According to PET-MAD-S 1.6 (machine-learned potential), Zn2Bi in I41/amd (remark: without LO-TO splitting) has a highest phonon wavenumber at q = 0 (without LO–TO splitting) of 178 1/cm.